{"formula": "SiHF3* → SiHF2* + F* on Ir(211)", "xc": "rev-vdW-DF2", "remark": "it probably has a faster way to split; DFT didn't follow the whole path", "length of the breaking Si-F bond in the transition state [Å]": 2.67, "magnitude of the imaginary vibrational wavenumber at the saddle point, slab kept rigid [cm⁻¹]": 76, "net atomic Bader charges summed over the adsorbate in the transition state [e]": -0.23, "ΔE_ZPE‡ for the forward reaction [eV]": -0.05}
{"formula": "SiF(CH3)3* → Si(CH3)3* + F* on Mo(110)", "xc": "rev-vdW-DF2", "length of the breaking Si-F bond in the transition state [Å]": 1.76, "magnitude of the imaginary vibrational wavenumber at the saddle point, slab kept rigid [cm⁻¹]": 126, "net atomic Bader charges summed over the adsorbate in the transition state [e]": -0.38, "ΔE_ZPE‡ for the forward reaction [eV]": -0.06}
{"formula": "SiFN(CH3)2(ads) → SiN(CH3)2(ads) + F(ads) on Si-terminated C54-phase TiSi2(111)", "xc": "rev-vdW-DF2", "length of the breaking Si-F bond in the transition state [Å]": 2.34, "magnitude of the imaginary vibrational wavenumber at the saddle point, slab kept rigid [cm⁻¹]": 118, "net atomic Bader charges summed over the adsorbate in the transition state [e]": -0.61, "ΔE_ZPE‡ for the forward reaction [eV]": -0.04}
{"formula": "SiF2* → SiF* + F* on the Si-terminated tetragonal WSi2(112) surface", "xc": "rev-vdW-DF2", "remark": "the surface itself rearranges", "length of the breaking Si-F bond in the transition state [Å]": 1.72, "magnitude of the imaginary vibrational wavenumber at the saddle point, slab kept rigid [cm⁻¹]": 23, "net atomic Bader charges summed over the adsorbate in the transition state [e]": -0.34, "ΔE_ZPE‡ for the forward reaction [eV]": -0.02}
{"formula": "decomposition of adsorbed SiF4 to adsorbed SiF3 and adsorbed F on silicon-terminated tetragonal MoSi2(112) with 7.3 extra silicon atoms preadsorbed per square nanometer", "case": "in-plane cell area 1.24 nm²", "xc": "rev-vdW-DF2", "remark": "the search may have missed a lower arrangement of the layer", "length of the breaking Si-F bond in the transition state [Å]": 1.87, "magnitude of the imaginary vibrational wavenumber at the saddle point, slab kept rigid [cm⁻¹]": 61, "net atomic Bader charges summed over the adsorbate in the transition state [e]": -0.58, "ΔE_ZPE‡ for the forward reaction [eV]": -0.04}
{"formula": "surface reaction SiF3N(CH3)2* → SiF2N(CH3)2* + F* on the Si-terminated PtSi(011) surface (axes b < a < c)", "xc": "rev-vdW-DF2", "length of the breaking Si-F bond in the transition state [Å]": 1.67, "magnitude of the imaginary vibrational wavenumber at the saddle point, slab kept rigid [cm⁻¹]": 62, "net atomic Bader charges summed over the adsorbate in the transition state [e]": -0.41, "ΔE_ZPE‡ for the forward reaction [eV]": -0.03}
{"formula": "*SiF3N(CH3)2 → *SiF2N(CH3)2 + *F on Mo3Si(110) (Si-terminated)", "xc": "rev-vdW-DF2", "remark": "the barrier may be too low, as DFT didn't follow the whole path; DFT didn't follow the whole path", "length of the breaking Si-F bond in the transition state [Å]": 2.19, "magnitude of the imaginary vibrational wavenumber at the saddle point, slab kept rigid [cm⁻¹]": 80, "net atomic Bader charges summed over the adsorbate in the transition state [e]": -0.80, "ΔE_ZPE‡ for the forward reaction [eV]": -0.01}